{"formula": "ordered Ga₀.₇₅Al₀.₂₅N (010) surface", "sg": "Cm, no. 8", "case": "film thickness 6.3 Å", "xc": "DFT (PBEsol)", "E_vac − E_VBM [eV]": 5.94}
{"formula": "trigonal Te (0001) surface", "sg": "P3₁21, no. 152", "case": "film thickness 11.9 Å", "observed": "Te (P3121): ionisation energy 4.9 eV (sum of gap and electron affinity)", "xc": "PBE+D3(BJ)", "E_vac − E_VBM [eV]": 5.33}